Simulation summary

1. Na2LaSbTeS3 [Pm]: r²SCAN (remark: doubtful: the cell and its end members may not have kept one structure) excess enthalpy over a mechanical mixture of P2/m Na2LaSbTe4 and P2/m Na2LaSbS4 2.728 meV atom⁻¹
2. Na2LaSbTe2S2 [P2/m]: r2SCAN+D3(BJ)-ATM (remark: doubtful: the cell and its end members may not have kept one structure) excess enthalpy over a mechanical mixture of P2/m Na2LaSbTe4 and P2/m Na2LaSbS4 26.55 meV atom⁻¹